r²SCAN+rVV10 gives Bi11 Ni8 Sc11 (C2) a V/N of 21.3 A^3/atom.

r²SCAN+rVV10 gives Bi6 Eu1 Ge5 Te15 (0001) (P31m) a γ$_{surf}$ of 0.15 J m-2.

r²SCAN+rVV10 gives Ga2SeS2 (P-3m1) a net magnetic moment μ of 0.00 Bohr magnetons per atom.

learned potential, on a structure that it relaxed and DFT didn't predicts that Ni1 Pt4 Te4 (001) (P2/m) has a H adsorption energy from a machine-learned potential (geometry optimized with that potential, not DFT) of -0.61 eV.

HSE06 hybrid DFT gives Ru3OsP4 (Pm) a calculated band gap E$_{g}$ of 0.00 eV.

r²SCAN+rVV10 predicts that Ta1 Te4 Ti1 (P2/m) has a formation energy per atom of -0.61 eV atom⁻¹.

DFT (PBEsol) gives In1 Mg1 Rh1 (110) (F$\bar{4}$3m) a work function Φ of 4.03 eV.

a fit to the RPA's screening (on r²SCAN's bands) predicts that Al3 Br2 Li3 Sb2 Te2 (P$\bar{4}$m2) has a range-separation parameter of 1.11 Å⁻¹.

r2SCAN meta-GGA gives BaPdS (Immm) a ρ of 5.32 g/cm^3 and an atomization energy per atom of 4.38 eV atom⁻¹.

r2SCAN meta-GGA predicts that the (111) surface of NaBa2AlO4 (Cmc21) has a γ$_{surf}$ of 0.59 J m-2.

r2SCAN meta-GGA gives C1 Ca3 O5 (213) (I4/mcm) (remark: may be polar) a γ$_{surf}$ of 1.08 J m-2.

PBEsol, with faces that a learned potential relaxed and DFT didn't predicts that Ru1 V2 W1 (Fm$\bar{3}$m) (face: (1 0 0)) has a 5 nm particle formation energy from slabs optimized with a machine learning potential rather than DFT of 0.183 eV atom⁻¹.

r²SCAN+rVV10 gives Ru1 S3 Sr1 Th3 (Pm$\bar{3}$m) a V/N of 24.3 A^3/atom.

r²SCAN+U+rVV10 gives Ca1 Ni4 O8 (P6$_{3}$/mmc) a largest site-resolved magnetic moment of 1.68 Bohr magnetons, a magnetization of 0.00 T and an energy by which FM order is favored over the best competing order of -3 meV per magnetic atom.

r2SCAN meta-GGA predicts that Bi1 Ir4 O14 Pb3 (Pmma) has a V/N of 12.4 A^3/atom.

r2SCAN meta-GGA predicts that La1 O6 Sr1 Ta1 Zn1 (10$\bar{1}$) (P2$_{1}$) has a γ$_{surf}$ of 1.20 J m-2.

r2SCAN meta-GGA predicts that B2 Cd3 O6 (P$\bar{1}$) has a net magnetic moment μ of 0.00 Bohr magnetons per atom.

r²SCAN+rVV10 gives Ca1 Hg1 Mo2 O8 (P$\bar{1}$) a V/N of 12.8 A^3/atom.

r2SCAN meta-GGA gives Ba1 H4 Zn1 (Pnma) a ρ of 4.11 g/cm^3, an energy relative to competing phases of -100 meV/atom and an atomization energy per atom of 2.59 eV atom⁻¹.

the study of adsorption in HSE06 (starting from r²SCAN's structures) predicts that Si1 W3 (001) (P4/nmm) has an adsorption energy E$_{ads}$ of H at the HSE06 level of -0.52 eV.

r2SCAN meta-GGA predicts that Ca3 Pb13 Pd4 (100) (Pm$\bar{3}$n) (slab: large) has a meta-GGA (r2SCAN) adsorption energy for *H of -0.08 eV.

r²SCAN+rVV10 predicts that CdIn2GeP4 (I-42m) has a formation energy per atom of -0.25 eV atom⁻¹.

r2SCAN meta-GGA predicts that a neutral vacant yttrium site ($\mathrm{Va_{Y}}$) in B1 Rh6 Y2 (Fm$\bar{3}$m) has a total magnetic moment change ΔM upon vacancy formation of 0.00 Bohr magnetons.

HSE06 hybrid DFT predicts that Al1 B2 In1 O6 (R$\bar{3}$) has a calculated minimum direct energy gap of 6.06 eV.

DFT (PBEsol) gives B1 Fe4 P2 (I4/mcm) (compare: mixture) a PBEsol equilibrium volume of 10.11 A^3/atom, an energy of formation ΔE$_{f}$ (GGA-PBEsol) of -0.454 eV atom⁻¹ and a maximum local magnetic moment (PBEsol) of 1.00 Bohr magnetons.

r²SCAN+rVV10 gives Ba6 Nb3 O18 Ru2 Tl1 (P$\bar{3}$m1) (remark: the magnetic order is undecided) a largest site-resolved magnetic moment of 1.12 Bohr magnetons, a magnetization of 0.10 T and an energy by which FM order is favored over the best competing order of 0.0 meV per magnetic atom.

r2SCAN meta-GGA predicts that La1 O3 (Cmcm) has a ρ of 5.76 g/cm^3, an energy relative to competing phases of 59 meV/atom and an atomization energy per atom of 5.42 eV atom⁻¹.

the study of doping limits (r²SCAN, against HSE06's band edges) predicts that K1 Si1 Sr1 Te3 (Cmcm) has a CBM energy minus n-type Fermi-level pinning energy of 1.02 eV, a lowest Fermi level attainable by p-type doping, referenced to the VBM of 1.05 eV and a lower of the n-type and p-type doping limits of 1.02 eV.

HSE06 hybrid DFT predicts that BiHgO2Cl (C2/c) has a calculated minimum direct energy gap of 3.31 eV.

r2SCAN meta-GGA gives B33 ZrNi (Cmcm) a mean energy for a set of vacant lattice sites of 2.24 eV.

r2SCAN meta-GGA predicts that Al1 Cu1 P4 Si2 (I$\bar{4}$) has a V/N of 18.4 A^3/atom.

HSE06 hybrid DFT predicts that Mn1 O7 Ti3 (P$\bar{1}$) has a calculated band gap E$_{g}$ of 2.57 eV.